| Formula | Symmetry | Theory | Volume [Å³/atom] |
|---|---|---|---|
| La3BiO4I4 | Pmm2, no. 25 | r2SCAN | 27.1 |